We ran r2SCAN+rVV10 on the neutral boron interstitial in Ti2Ni9Sb in P4/mmm (cell size N_atoms = 48) and found that its density of states within about 0.4 eV of the Fermi level is 0.472 states/eV per atom.